Y5Te6 in C2/m by r2SCAN+rVV10 -> Y 4d PDOS at E_F (states/eV/Y atom) 0.81, Te 5s PDOS at E_F (states/eV/Te atom) 0.004, Te 5p PDOS at E_F (states/eV/Te atom) 0.082